Computed values

near-interface V_P-F defect in an Al2O3/In-terminated InP(001) stack, 2.0 Å into the InP from interface 1, its upper cation-terminated (001) face against Al2O3 | DFT-HSE06 (remark: one site in one model; a metastable level; includes a wider rearrangement of the stack; its depth differs with its charge; this method missed its lab check) | transition level above valence band of InP (+2/+1) 0.80 eV | transition level above valence band of InP (+1/0) 0.04 eV